Calculated properties

zirconium platinum gallium antimonide (Zr2Pt2GaSb) in I-42d, (110)-oriented surface, d_slab = 8.8 Å by PBEsol → E_vac − E_F 4.01 eV
(001)-oriented rock-salt chromium nitride surface in Fm-3m, d_slab = 4.1 Å by LDA (remark: not the ground state; doubtful) → E_vac − E_F 4.49 eV
TaNbN2 in P-3m1, S substituting for N, 5.56% S by rMS-RPBEl → electronic DOS in a window of about ±0.4 eV centered on the Fermi energy 0.295 states/eV per atom
beryllium indium aluminum selenide (BeInAlSe4) in I-4 by HSE06 → theoretical largest gap near E_F 2.584 eV, theoretical ε(lowest unoccupied) − ε(highest occupied) 2.584 eV
W3MoCr2 in P4/mmm, (110) surface, 6.5 Å film by r2SCAN+rVV10 → surface energy 3.77 J m-2
Hf3ZrN2 in C2/m, neutral N vacancy (next to 5 Hf and 1 Zr), 36-atom cell, from the pure elements by r2SCAN (remark: doubtful) → formation enthalpy 4.07 eV
laitakarite (Bi4Se3), Bi-site Fe (3-fold site), Fe doping level: 25% by PBE0 → theoretical ε(lowest unoccupied) − ε(highest occupied) 0.000 eV, total magnetization of the cell 3 Bohr magnetons, maximum local spin moment 3.324 Bohr magnetons
Pt-Au-Pd-Cu compound Pt3AuPd2Cu6 in I4mm by PET-OMat-S (machine-learned potential) → volume 13.9 Å^3/atom
Ca6Cu6AsP3Sb2 in P-6 by PET-OMAD-S (machine-learned potential) → ΔH_f -0.74 eV/atom
ZrPt2Se5Te in Cm, two-dimensional structure, 3 layers thick by HSEsol (remark: doubtful) → VBM depth below vacuum 5.26 eV
Zr-V-Cr compound Zr2V3Cr in R-3m, Zr-site Na, substituted fraction x = 1/8 by HSE06 → substitution energy E_sub 3.82 eV
Ti2MoC2Si in P63mc, neutral C vacancy (next to 6 Ti), 48-atom cell, from the pure elements by HSE06 (remark: doubtful: it includes the strain energy of another functional's geometry) → formation enthalpy 2.16 eV
Rb2PdBr4Cl2 in I4/mmm by PBEsol → second-order elastic constant C33 21.58 GPa, second-order elastic constant C44 8.86 GPa, Poisson's ratio from the Hill-averaged bulk and shear moduli 0.283, polycrystalline longitudinal sound velocity 2.384 km/s, aggregate shear-wave velocity V_S 1.311 km/s, Debye temperature from elastic constants 141.3 K
Hf-Pt-Au compound Hf4Pt3Au in Pm, Au-site Hg, substituted fraction x = 1/4 by LDA → electronic DOS in a window of about ±0.4 eV centered on the Fermi energy 0.671 states/eV per atom
Sr-Ca-Zn compound SrCa3Zn2 in P4mm by r2SCAN+D3(BJ)-ATM+SOC → electronic DOS in a window of about ±0.4 eV centered on the Fermi energy 0.763 states/eV per atom
nickel phosphide (Ni8P) in I4/mmm, (100)-oriented surface, d_slab = 10.9 Å by HSE12s (remark: doubtful: the cells may be in different spin or electronic states, so their differences needn't come from the stated change) → electronic DOS in a window of about ±0.2 eV centered on the Fermi energy 0.197 states/eV per atom, spin polarisation in the vicinity of the Fermi level 22.58 %, maximum local spin moment 1.000 Bohr magnetons
Hf-Ti-W compound HfTiW14 in Cmmm, neutral vacancy on the W sublattice (site 3 of 6), supercell size: 32 atoms, reference: pure elements by r2SCAN → formation enthalpy 3.30 eV
CuAg3Ge4P4S4 in R3m by PET-MAD-S 1.6 (machine-learned potential) → ΔH_f -0.18 eV/atom
calcium silver fluoride (Ca3Ag2F8) in P2/m by PBEsol → volume 17.8 Å^3/atom
Ga8TeSe5S2 in Pm, neutral native Te interstitial, 32-atom simulation cell by HISS → theoretical largest gap near E_F 1.515 eV, theoretical ε(lowest unoccupied) − ε(highest occupied) 1.515 eV
Mo-Pt-Cu compound MoPt5Cu4 in P4/mmm, (101)-oriented surface, d_slab = 10.9 Å by AM05 → E_vac − E_F 4.91 eV
Fe-Pt-Pd compound FePt4Pd4 in I4/mmm, (100)-oriented surface, d_slab = 8.2 Å by HSE06 → theoretical electronic band gap 0.00 eV
barium palladium oxide (BaPdO3) in P6_3mc, (10-10)-oriented surface, d_slab = 19.6 Å by LDA (remark: doubtful: it includes the strain energy of another functional's geometry) → surface energy 0.74 J m-2
Mg-Pd-Au compound Mg4Pd5Au4 in C2/m by TM → electronic DOS in a window of about ±0.4 eV centered on the Fermi energy 0.358 states/eV per atom